First-principles data

The (001) facet of Al₂Ge₂O₇ in C2/c (thickness t = 13.7 Å) was studied in HSE06@PBE, where its electron affinity (EA) equals 3.80 eV.
A neutral Ta vacancy in TaW4 in I4/m (25-atom cell, Ta-rich) was studied in r²SCAN, where its defect formation energy equals 5.01 eV.
Within HSE06, the (010) surface of Cd5S3Se2 in Imm2 (10.5 Å film) is found to have an ionization potential of 6.38 eV.
Within rVV10, Hf₂TiSe₂Te₄ in C2/m is found to have a volume of 28.8 Å³/atom.